Simulation summary

monocalcium aluminate (CaAl2O4) in P2_1, monoclinic by r2SCAN -> density 2.94 g/cm^3, E_hull (compound itself excluded from the hull) 16 meV per atom, atomisation energy per atom 6.26 eV atom⁻¹ [lab value: CaAl2O4 (monoclinic, P21/c): density = 2.89 g/cm³]
ZnBeTe2 in I-42d, tetragonal by r2SCAN+rVV10 -> density 5.46 g/cm^3, E_hull (compound itself excluded from the hull) 6 meV per atom, atomisation energy per atom 3.14 eV atom⁻¹
Ca2Pd2Ga in Fdd2 by r2SCAN -> density 5.57 g/cm^3, E_hull (compound itself excluded from the hull) 14 meV per atom, atomisation energy per atom 3.83 eV atom⁻¹, D(E_F) 0.45 per eV per atom
MnGaGe in Immm by r2SCAN -> density 6.73 g/cm^3, atomisation energy per atom 3.33 eV atom⁻¹, D(E_F) 0.488 per eV per atom
CrPt2 in I4/mmm, tetragonal by r2SCAN -> density 16.83 g/cm^3, E_hull (compound itself excluded from the hull) -31 meV per atom, atomisation energy per atom 5.36 eV atom⁻¹, D(E_F) 0.56 per eV per atom
Hg2CdSe3 in Cc, monoclinic by r2SCAN -> density 7.10 g/cm^3, E_hull (compound itself excluded from the hull) 8 meV per atom, atomisation energy per atom 2.02 eV atom⁻¹
Tb2OsAl4Si2 in I4/mmm, tetragonal by r2SCAN -> density 6.52 g/cm^3, E_hull (compound itself excluded from the hull) 12 meV per atom, D(E_F) 0.37 per eV per atom
antiperovskite La3InN in Pm-3m by r2SCAN -> density 6.67 g/cm^3, E_hull (compound itself excluded from the hull) -76 meV per atom, atomisation energy per atom 4.83 eV atom⁻¹, D(E_F) 0.44 per eV per atom [lab value: density = 6.821 g/cm³ (cubic, calculated from X-ray lattice parameter)]
Y2Pt2In in P4/mbm, tetragonal by r2SCAN -> density 10.32 g/cm^3, atomisation energy per atom 5.59 eV atom⁻¹, D(E_F) 0.57 per eV per atom
RuCuZn2 in P4/mmm by r2SCAN -> density 9.51 g/cm^3, E_hull (compound itself excluded from the hull) -15 meV per atom, atomisation energy per atom 3.42 eV atom⁻¹, D(E_F) 0.36 per eV per atom
Hg3Cd8TcTe12 in P1 by r2SCAN+rVV10 -> density 6.27 g/cm^3, E_hull (compound itself excluded from the hull) 100 meV per atom, atomisation energy per atom 2.37 eV atom⁻¹
CaTi5O11 in Pnma, orthorhombic by r2SCAN+U -> density 3.73 g/cm^3, E_hull (compound itself excluded from the hull) 3 meV per atom